1. ordered Sn0.8Ge0.2Se0.2Te0.8 (Cm), Bi_Sn (site 4 of 4), 1 in 12: LDA calculated ε(lowest unoccupied) − ε(highest occupied) 0.000 eV
2. InAs (P3m1): r2SCAN+D3(BJ) calculated ε(lowest unoccupied) − ε(highest occupied) 0.176 eV